Relaxed structures from a DFT study of interstitial N in C (Fd-3m)

They can include metastable forms and reference structures, such as a clean host or a free molecule. Learned potentials proposed many of the starting structures, and made any amorphous part.

A periodic cell (C216N, charge -1), relaxed in HSE06:
217
Lattice="0 0 10.6793 0 -10.6793 0 10.6793 0 0" pbc="T T T"
C 0.444 -10.236 0.444
C 4.002 -10.234 0.447
C 2.22 -8.452 0.441
C 5.802 -8.464 0.427
C 9.324 -8.458 0.424
C 0.433 -6.667 0.433
C 4.012 -6.677 0.439
C 7.593 -6.67 0.42
C 2.229 -4.895 0.447
C 5.788 -4.894 0.441
C 4.004 -3.118 0.447
C 2.227 -1.332 0.448
C 7.563 -10.288 0.482
C 9.347 -4.838 0.485
C 0.454 -3.105 0.454
C 7.561 -3.104 0.459
C 5.776 -1.345 0.454
C 9.349 -1.348 0.46
C 6.678 -9.355 1.337
C 3.113 -9.342 1.334
C 10.23 -9.34 1.324
C 1.328 -7.56 1.328
C 4.906 -7.569 1.324
C 8.456 -7.565 1.324
C 3.119 -5.786 1.334
C 6.682 -5.79 1.322
C 10.232 -5.773 1.339
C 1.339 -4.005 1.339
C 4.895 -4.008 1.335
C 3.115 -2.225 1.337
C 6.67 -2.225 1.345
C 10.24 -2.226 1.346
C 1.336 -0.442 1.336
C 4.892 -0.445 1.338
C 8.458 -3.979 1.359
C 8.453 -0.469 1.358
C 2.225 -10.232 2.225
C 5.783 -10.234 2.227
C 9.343 -10.234 2.225
C 0.441 -8.452 2.22
C 4.008 -8.454 2.222
C 7.566 -8.454 2.221
C 2.223 -6.675 2.223
C 5.79 -6.677 2.217
C 9.345 -6.674 2.222
C 0.447 -4.895 2.229
C 4.006 -4.897 2.224
C 7.567 -4.895 2.224
C 2.226 -3.115 2.226
C 5.783 -3.118 2.226
C 9.345 -3.107 2.239
C 0.448 -1.332 2.227
C 4.004 -1.335 2.226
C 7.564 -1.342 2.237
C 1.334 -9.342 3.113
C 4.896 -9.342 3.117
C 8.455 -9.343 3.115
C 3.115 -7.564 3.115
C 6.677 -7.564 3.114
C 10.232 -7.564 3.116
C 1.334 -5.786 3.119
C 4.896 -5.786 3.111
C 8.455 -5.786 3.115
C 3.115 -4.007 3.115
C 6.673 -4.007 3.111
C 10.236 -4.007 3.119
C 1.337 -2.225 3.115
C 4.893 -2.225 3.114
C 8.455 -2.223 3.115
C 3.115 -0.443 3.115
C 6.673 -0.443 3.117
C 10.236 -0.443 3.112
C 0.447 -10.234 4.002
C 4.005 -10.232 4.005
C 7.566 -10.234 4.005
C 2.222 -8.454 4.008
C 5.788 -8.452 4.01
C 9.344 -8.454 4.008
C 0.439 -6.677 4.012
C 4.006 -6.675 4.006
C 7.564 -6.674 4.008
C 2.224 -4.897 4.005
C 5.782 -4.895 4
C 9.342 -4.895 4.005
C 0.447 -3.118 4.004
C 4.003 -3.115 4.003
C 7.564 -3.107 3.99
C 2.226 -1.335 4.004
C 5.782 -1.332 4.002
C 9.345 -1.342 3.992
C 10.231 -9.355 4.893
C 3.117 -9.342 4.896
C 6.679 -9.34 4.905
C 1.324 -7.569 4.906
C 4.901 -7.56 4.901
C 8.453 -7.565 4.905
C 3.111 -5.786 4.896
C 6.677 -5.773 4.89
C 10.227 -5.79 4.908
C 1.335 -4.008 4.895
C 4.891 -4.005 4.891
C 8.451 -3.979 4.87
C 3.114 -2.225 4.893
C 6.669 -2.226 4.883
C 10.239 -2.225 4.885
C 8.456 -0.469 4.872
C 1.338 -0.445 4.892
C 4.893 -0.442 4.893
C 9.346 -10.288 5.748
C 7.563 -4.838 5.744
C 2.228 -10.234 5.783
C 5.786 -10.236 5.786
C 0.427 -8.464 5.802
C 4.01 -8.452 5.788
C 7.585 -8.458 5.806
C 2.218 -6.677 5.79
C 5.796 -6.667 5.796
C 9.316 -6.67 5.81
C 0.441 -4.894 5.788
C 4 -4.895 5.782
C 2.226 -3.118 5.783
C 5.775 -3.105 5.775
C 9.348 -3.104 5.771
C 0.454 -1.345 5.776
C 4.002 -1.332 5.782
C 7.56 -1.348 5.77
C 8.465 -9.451 6.625
C 8.434 -5.687 6.626
C 1.337 -9.355 6.678
C 4.905 -9.34 6.679
C 3.114 -7.564 6.677
C 10.176 -7.588 6.733
C 6.712 -7.533 6.712
C 1.322 -5.79 6.682
C 4.891 -5.772 6.677
C 3.111 -4.007 6.673
C 6.662 -3.977 6.662
C 10.241 -3.98 6.668
C 1.345 -2.225 6.67
C 4.883 -2.226 6.669
C 8.454 -2.226 6.665
C 6.664 -0.474 6.664
C 10.246 -0.474 6.663
C 3.118 -0.443 6.672
C 7.549 -10.301 7.549
C 9.365 -8.701 7.544
C 7.525 -6.452 7.525
C 0.482 -10.288 7.563
C 4.005 -10.234 7.566
C 2.221 -8.454 7.565
C 5.806 -8.458 7.585
C 0.42 -6.67 7.593
C 4.008 -6.674 7.564
C 2.224 -4.895 7.567
C 5.745 -4.838 7.562
C 9.356 -4.837 7.553
C 0.459 -3.104 7.561
C 3.99 -3.107 7.564
C 7.559 -3.101 7.559
C 9.35 -1.352 7.559
C 2.237 -1.342 7.564
C 5.77 -1.348 7.56
C 10.284 -9.451 8.444
C 6.626 -5.687 8.434
C 6.625 -9.451 8.464
C 3.115 -9.343 8.454
N 8.455 -8.22 8.454
C 1.324 -7.565 8.456
C 4.905 -7.565 8.453
C 8.454 -6.946 8.455
C 3.115 -5.786 8.454
C 10.283 -5.687 8.475
C 1.359 -3.979 8.458
C 4.87 -3.979 8.451
C 8.455 -3.971 8.454
C 3.115 -2.223 8.454
C 6.665 -2.226 8.454
C 10.244 -2.226 8.455
C 1.358 -0.469 8.453
C 4.872 -0.469 8.456
C 8.455 -0.483 8.454
C 5.748 -10.288 9.346
C 2.225 -10.234 9.343
C 0.424 -8.458 9.324
C 4.009 -8.454 9.343
C 2.222 -6.674 9.345
C 5.81 -6.67 9.316
C 4.006 -4.895 9.342
C 0.485 -4.838 9.346
C 2.239 -3.107 9.345
C 5.771 -3.104 9.348
C 0.46 -1.348 9.349
C 3.992 -1.342 9.345
C 9.36 -10.301 9.36
C 7.544 -8.701 9.365
C 9.384 -6.452 9.384
C 7.553 -4.837 9.356
C 9.35 -3.101 9.35
C 7.559 -1.352 9.35
C 4.893 -9.355 10.231
C 1.325 -9.34 10.23
C 3.116 -7.564 10.232
C 6.733 -7.588 10.176
C 10.197 -7.533 10.197
C 1.339 -5.773 10.232
C 4.908 -5.79 10.227
C 3.119 -4.007 10.236
C 6.668 -3.98 10.241
C 10.247 -3.976 10.247
C 1.346 -2.226 10.24
C 4.885 -2.225 10.239
C 8.455 -2.226 10.244
C 6.663 -0.474 10.246
C 10.245 -0.474 10.245
C 3.112 -0.443 10.236
C 8.444 -9.451 10.284
C 8.475 -5.687 10.283

A periodic cell (C216N, charge +1), relaxed in HSE06:
217
Lattice="0 0 10.6793 0 -10.6793 0 10.6793 0 0" pbc="T T T"
C 0.431 -10.248 0.439
C 4.01 -10.25 0.438
C 7.576 -10.242 0.442
C 2.205 -8.518 0.429
C 5.823 -8.504 0.441
C 9.341 -8.458 0.443
C 4.075 -6.876 0.427
C 7.566 -6.676 0.443
C 9.343 -4.894 0.442
C 2.161 -4.675 0.42
C 0.403 -3.063 0.44
C 4.019 -3.059 0.432
C 7.567 -3.113 0.444
C 2.219 -1.322 0.438
C 5.797 -1.325 0.44
C 9.332 -1.327 0.442
C 0.444 -6.686 0.456
C 5.781 -4.888 0.462
C 3.115 -9.38 1.333
C 6.697 -9.368 1.334
C 10.212 -9.368 1.332
C 1.273 -7.672 1.322
C 4.957 -7.672 1.344
C 8.455 -7.565 1.333
C 3.115 -6.383 1.333
C 6.675 -5.786 1.334
C 10.234 -5.786 1.333
N 3.115 -5.129 1.334
C 8.455 -4.005 1.333
C 1.27 -3.907 1.328
C 4.96 -3.907 1.339
C 3.115 -2.193 1.333
C 6.698 -2.201 1.334
C 10.211 -2.201 1.332
C 1.326 -0.446 1.333
C 4.904 -0.446 1.334
C 8.455 -0.444 1.333
C 2.22 -10.25 2.228
C 5.799 -10.248 2.228
C 9.334 -10.242 2.225
C 0.407 -8.504 2.226
C 4.025 -8.518 2.238
C 7.568 -8.458 2.224
C 2.155 -6.876 2.24
C 5.786 -6.685 2.211
C 9.343 -6.676 2.224
C 0.449 -4.888 2.205
C 7.566 -4.894 2.225
C 4.068 -4.675 2.247
C 2.211 -3.059 2.235
C 5.827 -3.063 2.227
C 9.342 -3.113 2.223
C 0.433 -1.324 2.227
C 4.011 -1.322 2.229
C 7.578 -1.327 2.225
C 1.324 -9.368 3.121
C 4.908 -9.375 3.127
C 8.454 -9.345 3.117
C 3.124 -7.653 3.146
C 6.675 -7.566 3.116
C 10.228 -7.573 3.111
C 1.357 -5.801 3.078
C 4.874 -5.774 3.081
C 8.455 -5.785 3.114
C 6.683 -3.994 3.112
C 10.238 -4.006 3.112
C 1.326 -2.201 3.123
C 4.908 -2.2 3.124
C 8.457 -2.225 3.116
C 3.115 -0.446 3.122
C 6.685 -0.446 3.119
C 10.226 -0.444 3.118
C 3.128 -3.918 3.157
C 0.437 -10.242 4.011
C 4.009 -10.246 4.016
C 7.567 -10.233 4.007
C 2.219 -8.493 4.025
C 5.787 -8.459 4.005
C 9.342 -8.455 4.007
C 0.451 -6.679 3.993
C 3.991 -6.678 3.987
C 7.564 -6.674 4.003
C 2.246 -4.894 3.983
C 5.778 -4.885 3.992
C 9.347 -4.895 4.002
C 0.446 -3.113 4.002
C 4.011 -3.069 4.035
C 7.569 -3.114 4.008
C 2.222 -1.325 4.016
C 5.794 -1.326 4.012
C 9.344 -1.337 4.006
C 3.116 -9.36 4.908
C 6.677 -9.344 4.897
C 10.232 -9.344 4.896
C 1.336 -7.57 4.893
C 4.895 -7.564 4.886
C 8.454 -7.564 4.895
C 3.115 -5.785 4.885
C 6.67 -5.783 4.887
C 10.239 -5.786 4.888
C 1.339 -4.008 4.883
C 4.894 -3.996 4.897
C 8.457 -4.005 4.894
C 3.116 -2.205 4.912
C 6.678 -2.225 4.897
C 10.234 -2.227 4.895
C 1.331 -0.444 4.902
C 4.9 -0.446 4.904
C 8.455 -0.445 4.896
C 2.224 -10.237 5.791
C 5.787 -10.232 5.787
C 9.343 -10.234 5.784
C 0.443 -8.454 5.785
C 4.004 -8.454 5.783
C 7.565 -8.453 5.785
C 2.225 -6.675 5.78
C 5.782 -6.672 5.78
C 9.347 -6.674 5.782
C 0.449 -4.896 5.778
C 4.006 -4.895 5.781
C 7.563 -4.894 5.782
C 2.227 -3.116 5.782
C 5.788 -3.115 5.787
C 9.345 -3.116 5.784
C 0.443 -1.337 5.785
C 4.006 -1.329 5.795
C 7.566 -1.335 5.785
C 1.333 -9.342 6.675
C 4.897 -9.342 6.672
C 8.455 -9.344 6.673
C 3.115 -7.563 6.673
C 6.674 -7.563 6.672
C 10.235 -7.563 6.675
C 1.336 -5.784 6.672
C 4.894 -5.785 6.674
C 8.455 -5.785 6.673
C 3.115 -4.007 6.673
C 6.674 -4.006 6.676
C 10.235 -4.006 6.67
C 1.333 -2.227 6.67
C 4.897 -2.227 6.677
C 8.455 -2.226 6.673
C 3.115 -0.442 6.673
C 6.677 -0.445 6.674
C 10.233 -0.445 6.672
C 0.442 -10.232 7.56
C 4.006 -10.237 7.555
C 7.566 -10.234 7.562
C 2.226 -8.454 7.563
C 5.787 -8.454 7.562
C 9.344 -8.453 7.562
C 0.448 -6.672 7.567
C 4.005 -6.675 7.566
C 7.563 -6.674 7.564
C 2.224 -4.895 7.565
C 5.781 -4.896 7.568
C 9.346 -4.894 7.564
C 0.442 -3.115 7.559
C 4.003 -3.116 7.564
C 7.564 -3.116 7.563
C 2.224 -1.329 7.551
C 5.787 -1.337 7.562
C 9.343 -1.335 7.561
C 3.114 -9.36 8.438
C 6.677 -9.344 8.45
C 10.232 -9.344 8.449
C 1.336 -3.996 8.449
C 3.113 -2.205 8.434
C 10.231 -2.225 8.449
C 1.33 -0.446 8.442
C 4.899 -0.444 8.444
C 1.335 -7.564 8.46
C 4.893 -7.57 8.453
C 8.456 -7.564 8.451
C 3.114 -5.785 8.462
C 6.67 -5.786 8.458
C 10.24 -5.783 8.459
C 4.891 -4.008 8.463
C 8.453 -4.005 8.452
C 6.676 -2.227 8.451
C 8.454 -0.445 8.451
C 2.221 -10.246 9.33
C 5.792 -10.242 9.335
C 9.342 -10.233 9.339
C 0.443 -8.459 9.341
C 4.011 -8.493 9.321
C 7.568 -8.455 9.339
C 9.346 -6.674 9.343
C 7.562 -4.895 9.344
C 2.219 -3.069 9.311
C 5.784 -3.113 9.344
C 9.34 -3.114 9.339
C 0.436 -1.326 9.334
C 4.008 -1.325 9.331
C 7.566 -1.337 9.34
C 2.239 -6.678 9.359
C 5.779 -6.679 9.353
C 0.451 -4.885 9.354
C 3.984 -4.894 9.363
C 1.322 -9.375 10.22
C 4.906 -9.368 10.226
C 8.456 -9.345 10.23
C 3.105 -7.653 10.2
C 6.681 -7.573 10.235
C 10.234 -7.566 10.231
C 8.454 -5.785 10.232
C 6.672 -4.006 10.234
C 10.226 -3.994 10.234
C 3.102 -3.918 10.189
C 1.322 -2.2 10.223
C 4.904 -2.201 10.223
C 8.452 -2.225 10.23
C 3.114 -0.446 10.224
C 6.683 -0.444 10.228
C 10.224 -0.446 10.227
C 1.356 -5.774 10.266
C 4.873 -5.801 10.269

A periodic cell (C216N, charge -1), relaxed in HSE06:
217
Lattice="0 0 10.6793 0 -10.6793 0 10.6793 0 0" pbc="T T T"
C 0.432 -10.246 0.44
C 4.01 -10.249 0.438
C 7.579 -10.243 0.443
C 2.214 -8.513 0.432
C 5.825 -8.512 0.441
C 9.345 -8.455 0.446
C 4.044 -6.897 0.404
C 7.562 -6.675 0.443
C 9.348 -4.895 0.444
C 2.204 -4.648 0.423
C 0.408 -3.061 0.442
C 7.565 -3.115 0.445
C 4.02 -3.049 0.428
C 2.219 -1.318 0.438
C 5.799 -1.322 0.439
C 9.332 -1.329 0.443
C 0.47 -6.68 0.472
C 5.763 -4.892 0.464
C 3.115 -9.379 1.333
C 6.699 -9.37 1.33
C 10.21 -9.37 1.337
C 4.944 -7.663 1.313
C 8.455 -7.563 1.333
C 3.115 -6.403 1.334
C 6.664 -5.785 1.332
C 10.245 -5.785 1.335
N 3.115 -5.129 1.333
C 8.455 -4.007 1.333
C 1.286 -3.899 1.323
C 4.944 -3.899 1.343
C 3.115 -2.187 1.333
C 6.698 -2.201 1.335
C 10.212 -2.201 1.332
C 1.325 -0.444 1.334
C 4.905 -0.444 1.333
C 8.455 -0.447 1.333
C 1.286 -7.663 1.354
C 2.219 -10.249 2.229
C 5.798 -10.246 2.227
C 9.33 -10.243 2.224
C 0.405 -8.512 2.225
C 4.016 -8.513 2.235
C 7.564 -8.455 2.221
C 5.76 -6.68 2.195
C 9.348 -6.675 2.224
C 0.466 -4.892 2.203
C 7.561 -4.895 2.222
C 4.025 -4.648 2.244
C 5.822 -3.061 2.225
C 9.344 -3.115 2.222
C 2.209 -3.049 2.239
C 0.43 -1.322 2.228
C 4.011 -1.318 2.229
C 7.577 -1.329 2.224
C 2.185 -6.897 2.263
C 1.322 -9.373 3.126
C 4.902 -9.37 3.12
C 8.45 -9.343 3.115
C 6.661 -7.559 3.106
C 10.23 -7.577 3.111
C 1.373 -5.817 3.076
C 4.836 -5.761 3.055
C 8.454 -5.785 3.111
C 6.677 -3.995 3.11
C 10.245 -4.01 3.109
C 1.325 -2.196 3.124
C 4.907 -2.197 3.125
C 8.457 -2.227 3.115
C 3.115 -0.444 3.123
C 6.684 -0.446 3.118
C 10.223 -0.445 3.119
C 3.094 -7.663 3.162
C 3.125 -3.899 3.163
C 0.436 -10.245 4.012
C 4.008 -10.246 4.017
C 7.566 -10.232 4.005
C 2.223 -8.512 4.043
C 5.781 -8.455 4
C 9.34 -8.454 4.006
C 0.457 -6.682 3.992
C 3.977 -6.68 3.978
C 7.557 -6.673 3.998
C 2.245 -4.892 3.982
C 5.767 -4.886 3.986
C 9.349 -4.898 4
C 0.446 -3.113 4.002
C 4.006 -3.061 4.04
C 7.567 -3.116 4.005
C 2.221 -1.322 4.018
C 5.793 -1.325 4.012
C 9.342 -1.338 4.006
C 3.111 -9.37 4.918
C 6.674 -9.341 4.893
C 10.231 -9.344 4.897
C 1.337 -7.577 4.897
C 4.888 -7.559 4.88
C 8.451 -7.563 4.892
C 3.114 -5.785 4.883
C 6.664 -5.781 4.882
C 10.241 -5.79 4.886
C 1.34 -4.01 4.883
C 4.891 -3.995 4.895
C 8.457 -4.007 4.892
C 3.117 -2.201 4.916
C 6.678 -2.226 4.896
C 10.233 -2.228 4.895
C 1.33 -0.445 4.905
C 4.899 -0.446 4.903
C 8.454 -0.445 4.895
C 2.225 -10.243 5.798
C 5.787 -10.232 5.784
C 9.343 -10.234 5.785
C 0.443 -8.454 5.788
C 4.003 -8.455 5.782
C 7.564 -8.452 5.782
C 2.225 -6.675 5.78
C 5.779 -6.673 5.776
C 9.346 -6.675 5.782
C 0.449 -4.898 5.778
C 4.004 -4.895 5.779
C 7.561 -4.896 5.78
C 2.226 -3.115 5.783
C 5.787 -3.116 5.786
C 9.344 -3.118 5.783
C 0.442 -1.338 5.786
C 4.005 -1.329 5.796
C 7.566 -1.336 5.784
C 1.333 -9.343 6.677
C 4.897 -9.343 6.669
C 8.455 -9.343 6.673
C 3.115 -7.563 6.673
C 6.674 -7.563 6.669
C 10.236 -7.563 6.677
C 1.337 -5.785 6.674
C 4.893 -5.785 6.672
C 8.455 -5.785 6.673
C 3.115 -4.007 6.673
C 6.674 -4.007 6.675
C 10.235 -4.007 6.671
C 1.333 -2.227 6.67
C 4.897 -2.227 6.676
C 8.455 -2.227 6.673
C 3.115 -0.447 6.673
C 6.677 -0.445 6.673
C 10.233 -0.445 6.674
C 4.005 -10.243 7.548
C 0.443 -10.232 7.562
C 7.566 -10.234 7.561
C 2.227 -8.455 7.564
C 5.787 -8.454 7.559
C 9.345 -8.452 7.564
C 0.451 -6.673 7.57
C 4.005 -6.675 7.566
C 7.563 -6.675 7.565
C 2.226 -4.895 7.567
C 5.781 -4.898 7.568
C 9.348 -4.896 7.566
C 0.443 -3.116 7.56
C 4.004 -3.115 7.563
C 7.565 -3.118 7.563
C 2.225 -1.329 7.551
C 5.787 -1.338 7.561
C 9.343 -1.336 7.562
C 3.119 -9.37 8.429
C 6.679 -9.345 8.449
C 4.893 -7.577 8.449
C 3.113 -2.201 8.43
C 10.231 -2.226 8.45
C 1.331 -0.446 8.443
C 4.9 -0.445 8.442
C 10.235 -9.341 8.453
C 1.342 -7.559 8.466
C 8.459 -7.563 8.454
C 3.116 -5.785 8.464
C 6.668 -5.79 8.46
C 10.246 -5.781 8.464
C 1.338 -3.995 8.451
C 4.89 -4.01 8.463
C 8.452 -4.007 8.454
C 6.676 -2.228 8.452
C 8.455 -0.445 8.451
C 2.222 -10.246 9.329
C 5.794 -10.245 9.334
C 9.344 -10.232 9.341
C 0.449 -8.455 9.347
C 4.007 -8.512 9.303
C 7.569 -8.454 9.34
C 9.352 -6.673 9.348
C 7.56 -4.898 9.347
C 2.224 -3.061 9.306
C 5.783 -3.113 9.344
C 9.342 -3.116 9.341
C 0.437 -1.325 9.334
C 4.009 -1.322 9.328
C 7.567 -1.338 9.34
C 2.253 -6.68 9.368
C 5.773 -6.682 9.355
C 0.463 -4.886 9.36
C 3.984 -4.892 9.364
C 1.328 -9.37 10.226
C 4.908 -9.373 10.22
C 8.459 -9.343 10.231
C 3.135 -7.663 10.184
C 6.679 -7.577 10.235
C 10.248 -7.559 10.24
C 8.455 -5.785 10.235
C 6.664 -4.01 10.237
C 10.233 -3.995 10.236
C 3.105 -3.899 10.184
C 1.323 -2.197 10.221
C 4.905 -2.196 10.223
C 8.452 -2.227 10.231
C 3.115 -0.444 10.223
C 6.686 -0.445 10.228
C 10.225 -0.446 10.229
C 1.393 -5.761 10.291
C 4.857 -5.817 10.271
